Ta on Mg's site in MgZnSe2 (P-4m2) (an ordered alloy) was studied in DD-RSH-CAM, where its upper limit of the stable charge-state range equals 3 e.
A Ge atom (in GeH; bonded to H, and to 3 Pt of the surface) of reacted GeH4 (split into GeH (on Pt) and 3 × H (on Pt)) on clean Pt(111) surface (coverage 0.94 × 10¹⁴ cm⁻²) was studied in RPBE ΔSCF on r2SCAN+rVV10 geometries (remark: not checked against measurements; a 3p hole stands in for the 3d one; other products may be lower), where its work-function-corrected Ge 3d5/2 binding energy shift vs. Ge with 4 bonded H neighbours in GeH4 vapour (Φ of the adsorbate-free surface added) equals -1.80 eV.
Within ωB97X-D3(BJ), the reactant complex of the gas-phase abstraction Ru(Me-amd)2(CO)2 + CH3 → Ru(CH3NC(CH3)NCH2)(Me-amd)(CO)2 + CH4 (doublet; Me-amd: N,N'-dimethylacetamidinate) is found to have an entropy minus the summed entropies of the isolated reactants, all at 1 bar and 298 K of -97.4 J/(mol K), a sum of Hirshfeld atomic charges Σq over the fragment from reactant 1 of 0.00 e and a net unpaired spin population on the atoms from the first reactant of 0.03.
Within DD-PBE0 on HSE06 geometries, a defect pair of gallium-site magnesium and gallium-site indium (Mg_Ga–In_Ga) in hexagonal gallium nitride (charge 0, spin 1/2, about C1 symmetry, nucleus: Ga with 4 N at 1.91 to 1.96 Å, 1.91 Å from the atom with the most spin, the 2nd highest in isotropic coupling's size of 3 such) (remark: may not be the lowest state of this charge; the cell is far too small for this state; sensitive to the k-mesh; the isotropic part lacks core polarization) is found to have a ⁶⁹Ga isotropic hyperfine coupling of -33.1 MHz and a Ga-69 dipolar hyperfine constant A_dip (A∥ = A_iso + 2A_dip) of 1.03 MHz.
Within RPBE//rev-vdW-DF2, the reaction Co(acac)2* → Co(acac)* + acac* on Si-terminated CoSi2(111) precovered with 4.7 I per nm² (1.49 nm² cell, acac: acetylacetonate) (remark: getting through the layer probably has a higher barrier) is found to have a transition-state level on the energy profile, with the gas-phase reactant as zero of 1.94 eV.
Within BEEF-vdW on rescaled rev-vdW-DF2 geometries, H occupying a single Si vacancy 3.1 Å below the δ-Ni2Si(100) surface with Ni termination (axes b < a < c, H sits at the side of the vacancy, whose formation is included) (remark: the same calculation in rev-vdW-DF2 missed its lab check on pure metals) is found to have a segregation energy relative to the equivalent site 3.5 Å below the surface (negative if this site is favored) of 0.25 eV.
Within r2SCAN, an O vacancy defect near the interface of an amorphous SiO2 film with a β-Ga2O3(-201) substrate (site with 3 Ga nearest neighbours, 3.7 Å into β-Ga2O3 from interface 1) (remark: one site in one model; a metastable level in HSE06; not converged with the cell's size; the same calculation in HSE06 missed its lab check) is found to have an ε(+1/0) above the β-Ga2O3 valence band maximum of 1.43 eV.
a parallel-plate capacitor of wurtzite-type Al0.67Sc0.33N(0001) with both Pt(111) plates grounded (8 cation planes thick, ordered alloy with zigzag chains of the rarer cation, fcc Pt strained to fit the film, abrupt single-domain model, with Sc in place of all the outermost cations at its top interface, at the top electrode) was studied in PBEsol on r2SCAN+rVV10 geometries (remark: the same calculation in r2SCAN+rVV10 missed its lab check; a band edge may be pinned at the Fermi level; includes any change in the interface's bonding), where its ΔΦB for electrons (P away from electrode − P toward electrode) equals -0.71 eV.